DFT results

amorphous In-Ga-Zn oxide (In:Ga:Zn = 5:1:6), Zn atom (bonded to 4 O; 3.47 Å from the defect) at interstitial H (charge -1; as a hydroxyl; nearest metals Zn at 2.3 Å, Zn at 2.4 Å, In at 2.7 Å, In at 2.7 Å and In at 3.1 Å) / r2SCAN (remark: such values missed their lab check; a learned potential made the glass; metals trap two of the electrons, and in HSE06 such forms are almost never as stable as charge +1; includes a lasting rearrangement of the glass) / ⁶⁷Zn quadrupole coupling constant (C_Q) 19.5 MHz / quadrupole asymmetry parameter η 0.88
elementary step CH3C(C)CCH3* + O* → CH3C(C)CCH2* + OH* on Ru(0001) / optB88-vdW//rev-vdW-DF2 (remark: not checked against measurements) / reaction energy with each species adsorbed separately 0.43 eV
aqueous species Mg(H2PO4)(H2O)5⁺, octahedral, singlet, ligand bound by 1 phosphoryl O, protonated at phosphoryl O ×2; ligand, in any protonation state: phosphate / B3LYP-D4/C-PCM with no outer waters / bond length from Mg to the ligand's phosphoryl O 2.032 Å / shortest Mg–OH2 bond length 2.088 angstrom / d_max(Mg–OH2) 2.119 angstrom
[Ga(C2H3N)(H2O)5]³⁺ in aqueous solution, octahedral, singlet, ligand bound by 1 N; ligand, in any protonation state: acetonitrile / ωB97M-V/SMD//B3LYP-D4 with 12 explicit outer waters (remark: a structure keeps a stray imaginary mode) / intrinsic atomic orbital charge summed over the explicit outer waters 0.84 e
4H-SiC, Co-for-Si substitution, 4H polytype, charge -1, spin 2, on the hexagonal site of Si, about Cs symmetry, nucleus: Co with 4 C at 1.98 to 2.00 Å, part of the defect and with the most spin / DD-PBE0 on HSE06 geometries (remark: not checked against measurements; the ground state is unsure; rough, as it's sensitive to the k-mesh) / cobalt-59 electric quadrupole coupling constant eQV_zz/h 181 MHz
amorphous InGaZnO_x (In/Ga/Zn molar ratio 4/1/1), O atom (bonded to 3 In and 1 Zn; 2.79 Å from the defect) at interstitial H (charge -1; as H on metal; nearest metals Zn at 1.6 Å, In at 1.8 Å, In at 3.0 Å, Ga at 3.2 Å and In at 3.2 Å) / HSE06 on r2SCAN geometries (remark: such values missed their lab check; a learned potential made the glass; usually not the lowest form at this charge) / ¹⁷O quadrupole coupling constant (C_Q) 2.08 MHz
HfZrO4 [Pc, #7], H in an interstitial position neighboring a F-for-O substitution, polar orthorhombic phase, Hf and Zr in alternate (001) planes, charge +1, spin 1/2, on the O site with 1 Hf and 2 Zr at a mean 2.11 Å, about C1 symmetry, nucleus: Zr with 6 O at 2.10 to 2.40 Å and 1 F at 2.20 Å, with the most spin / r2SCAN on HSE06 geometries (remark: hardly checked against measurements for such a metal; this charge is never the stable one; much of the isotropic part may be the PAW potential's error; the isotropic part is numerically unsure by about 3 MHz; the orbital term is left out, and may be large; the isotropic part lacks core polarization; in a test radical the isotropic part was over 25% off the all-electron value) / a_iso(⁹¹Zr) 68.2 MHz
CHCC* → CH* + C2* on Ni(111) / rev-vdW-DF2 (remark: this method missed its lab check) / energy barrier for the surface reaction from the adsorbed initial state 1.14 eV